Calculated properties

- Cu₂MgS₂ in P3̄m1, no. 164: DFT (r2SCAN) heat of formation -0.75 eV/atom